DFT results

Within DFT-PBEsol, an atomically thin sheet of S$_2$Te$_2$VW is found to have a magnetization M of 0.04 μB/atom.
FeNiGe (iron nickel germanide) (space group P6$_3$/mmc) ((11-20)-plane biaxial strain: +2.4%, cell clamped out of plane) was studied in DFT-PBE, where its magnetization M equals 0.84 μB/atom.